DFT results

When clinopyroxene MgGeO3 (C2/c) is calculated with r2SCAN+rVV10, the formation energy from the elements is -2.41 eV atom⁻¹. Experiment gives MgGeO3 (phase not stated) a formation enthalpy of -1208.3 kJ/mol, or -2.5046 eV/atom (298 K). When the (012) Ca2AgSi3 surface (Fmmm) is calculated with r2SCAN meta-GGA, the surface energy σ is 0.97 J/m2. When the (111) YCu2Si2 surface (P4/nmm) is calculated with r2SCAN meta-GGA, the electron work function is 4.03 eV. When orthorhombic perovskite CaHfO3 (gap: HSE06, wavelength: 589, thickness: 500) is calculated with r2SCAN with independent particles and HSE06's gap, at long wavelengths, the static refractive index in the independent-particle approximation is 1.96 and the long-wavelength birefringence in the independent-particle approximation is 0.015.